stannite Ag$_2$CdGeSe$_4$(100) surface (I-42m, No. 121), film 5.9 angstroms in thickness | r2SCAN | E$_{vac}$ − E$_{VBM}$ 5.75 eV
Pb2PdCl6 (P21/c), (001) surface, 12.1 Å film | HSE06 | surface formation energy 0.13 J m-2
CuAsSe2, (100) film, about 8 Å thick (on the ordered crystal's own axes), with P for the outermost As | HSE06 | calculated E$_g$^dir 1.146 eV
Ga$_6$Sn(101) surface (P4/nbm, No. 125), film 9.4 angstroms in thickness | HSE06 | calculated band gap 0.00 eV